Calculated properties

At the SevenNet-l3i5 (machine-learned potential) level, SnZrPb2O6 (space group #123) shows a lowest zone-center optical phonon frequency (negative if imaginary) of -117.4 cm⁻¹. According to MACE-MPA-0 (machine-learned potential), AgMo (space group #65) (uniaxial [100] strain of -1.2%) has a lowest zone-center optical phonon frequency (negative if imaginary) of 77.60 cm⁻¹. According to DFT-LDA, 1T-NiTe2 (space group P-3m1) has a lowest zone-center optical phonon frequency (negative if imaginary) of 87.14 cm⁻¹. According to DFT (PBE), CeAg2As2 (space group #164) ((10-10) in-plane biaxial strain of -0.5%) has a lowest zone-center optical phonon frequency (negative if imaginary) of 68.91 cm⁻¹. At the PET-OMAD-S (machine-learned potential) level, ordered SnGe1.5Si0.5N4 (space group #8) ((001) in-plane biaxial strain of +1.5%) shows a lowest zone-center optical phonon frequency (negative if imaginary) of 122.2 cm⁻¹. At the PET-OMAD-S (machine-learned potential) level, TiSiC2 (space group R3m) (-0.8% uniaxial strain along [0001]) shows a lowest zone-center optical phonon frequency (negative if imaginary) of 157.0 cm⁻¹. At the r2SCAN meta-GGA level, Mo2W (space group #164) ((0001) in-plane biaxial strain of +0.5%) shows a lowest zone-center optical phonon frequency (negative if imaginary) of 179.0 cm⁻¹. According to PET-OMat-S (machine-learned potential), ordered W0.25Mo0.75N (space group #10) has a lowest zone-center optical phonon frequency (negative if imaginary) of -95.38 cm⁻¹. According to MEAM (force field), hcp Cu (space group P63/mmc) (-0.8% biaxial strain in the (0001) plane) has a lowest zone-center optical phonon frequency (negative if imaginary) of 107.1 cm⁻¹. At the rVV10 level, GaTlSSe (space group #187) shows a lowest zone-center optical phonon frequency (negative if imaginary) of 17.70 cm⁻¹. According to SevenNet-l3i5 (machine-learned potential), K2AuCl3 (space group P-3m1) has a lowest zone-center optical phonon frequency (negative if imaginary) of -60.59 cm⁻¹. According to MACE-MPA-0 (machine-learned potential), NbK2Cl3Br3 (space group #160) has a lowest zone-center optical phonon frequency (negative if imaginary) of -27.97 cm⁻¹. At the PET-OMAD-S (machine-learned potential) level, GaSb3N4 (space group #215) shows a lowest zone-center optical phonon frequency (negative if imaginary) of -279.7 cm⁻¹. At the r2SCAN meta-GGA level, Pd2ThH2 (space group #191) (in the ThNi2H2 lattice) shows a lowest zone-center optical phonon frequency (negative if imaginary) of -26.10 cm⁻¹. According to PET-OMat-S (machine-learned potential), LaRbS2 (space group #166) ((0001) in-plane biaxial strain of -1%) has a lowest zone-center optical phonon frequency (negative if imaginary) of 63.62 cm⁻¹. At the CHGNet 0.3.0 (machine-learned potential) level, Zr3MgSr4O10 (space group #119) shows a lowest zone-center optical phonon frequency (negative if imaginary) of -102.5 cm⁻¹. According to Vashishta (force field), zinc-blende InP (space group F-43m) (-1.5% uniaxial strain along [110], other dimensions held) has a lowest zone-center optical phonon frequency (negative if imaginary) of 330.8 cm⁻¹. At the WC level, MoBaSe4 (space group #88) shows a lowest zone-center optical phonon frequency (negative if imaginary) of -31.32 cm⁻¹. According to PET-OMat-S (machine-learned potential), CdBeSeTe (space group P3m1) has a lowest zone-center optical phonon frequency (negative if imaginary) of 52.83 cm⁻¹. At the DFT (PBE) level, sodium hydride (space group #225) ((001) in-plane biaxial strain of -1%) shows a lowest zone-center optical phonon frequency (negative if imaginary) of 464.2 cm⁻¹ and an orientationally averaged electronic relative permittivity ε_r,∞ of 3.133. At the DFT (PBEsol) level, Al2InP2As (space group #156) shows a lowest zone-center optical phonon frequency (negative if imaginary) of 53.70 cm⁻¹. At the MACE-MPA-0 (machine-learned potential) level, PbSi4Ge5 (space group R3m) shows a lowest zone-center optical phonon frequency (negative if imaginary) of 32.97 cm⁻¹. At the PET-OMat-S (machine-learned potential) level, Al3AsP2 (space group P3m1) shows a lowest zone-center optical phonon frequency (negative if imaginary) of 74.93 cm⁻¹. At the DFT (PBEsol) level, AlAg (space group #227) shows a lowest zone-center optical phonon frequency (negative if imaginary) of 110.2 cm⁻¹. According to DFT-LDA, Ni2SiAl (space group #123) has a lowest zone-center optical phonon frequency (negative if imaginary) of 127.1 cm⁻¹. At the DFT-LDA level, GaAlAs2 (space group P3m1) shows a lowest zone-center optical phonon frequency (negative if imaginary) of 61.80 cm⁻¹. At the DFT (PBE) level, ZrAlCN (space group #123) ((001) in-plane biaxial strain of +0.75%) shows a lowest zone-center optical phonon frequency (negative if imaginary) of 76.53 cm⁻¹. According to r2SCAN meta-GGA, AlB2-type vanadium diboride (space group #191) ((0001) in-plane biaxial strain of -2%) has a lowest zone-center optical phonon frequency (negative if imaginary) of 494.8 cm⁻¹. According to r2SCAN meta-GGA, HgCdMgTe3 (space group #156) has a lowest zone-center optical phonon frequency (negative if imaginary) of 23.02 cm⁻¹. At the DFT (PBEsol) level, FeCoN2 (space group #115) ((001) in-plane biaxial strain of +2.4%) shows a lowest zone-center optical phonon frequency (negative if imaginary) of 128.6 cm⁻¹. At the MACE-MPA-0 (machine-learned potential) level, SnIn2La (space group #123) shows a lowest zone-center optical phonon frequency (negative if imaginary) of 30.66 cm⁻¹. According to r²SCAN+rVV10, B2NP (space group #187) has a lowest zone-center optical phonon frequency (negative if imaginary) of -181.0 cm⁻¹.